* silicon vacancy close to the Si(001)/HfSiO4 interface, 8.6 Å into the Si from interface 1, the upper (001) face of Si against HfSiO4, at a site bonded to 4 Si: HISS (remark: one site in one model; the same calculation in HSE06 missed its lab check) +1/0 trap level above the silicon valence band edge 0.49 eV